DFT results

An O atom (neighbours Ga at 1.86 Å (which has 5 O), Zn at 1.94 Å (4 O), In at 2.13 Å (5 O); 2.62 Å from the defect) at an O vacancy (charge 0; the missing O was bonded to 2 Ga and 1 Zn; nearest metals Zn at 1.6 Å, Ga at 1.8 Å, Ga at 1.8 Å, Zn at 3.2 Å and In at 3.4 Å) in a-InGaZnO$_4$ (cooling rate 270 K/ps) was studied in r²SCAN (remark: such values missed their lab check; a learned potential made the glass), where its nuclear quadrupole coupling constant C_Q of ¹⁷O equals -3.51 MHz and its quadrupole asymmetry parameter η equals 0.81.

Within PBEsol, Si (space group Fd-3m) (in shear on (110) along [001], other stresses relaxed) (remark: the same calculation in r2SCAN missed its lab check) is found to have a τ$_{ideal}$ (true shear stress, first peak) of 15.3 GPa.

Within r2SCAN on HSE06 geometries, the carbon–copper complex (C$_\text{Si}$–Cu$_\text{i}$) in quartz (SiO$_2$) (space group P3$_2$21) (charge 0, spin 1/2, about C2 symmetry, nucleus: O with 1 C at 1.28 Å and 1 Si at 1.67 Å, 2.82 Å from the atom with the most spin, mean of 2 alike) (remark: the sign means little, as η is near 1) is found to have a ¹⁷O quadrupole coupling constant of -7.33 MHz.

Within a mean-field microkinetic model on r2SCAN+rVV10//rev-vdW-DF2 (worse than guessing on published processes), thermal ALD of Ru on Ru(0001) using Ru(acac)2(CO)$_2$ and N$_2$O (doses: 10 Pa for 2 s then 100 Pa for 10 s, with 5 s purges, acac: acetylacetonate) (remark: this model missed its lab check; the model has no sink for the precursor's carbon, so any that stays limits growth) is found to have a T$_{min}$ of the ALD window (scan range 50–400 °C) of 325 °C.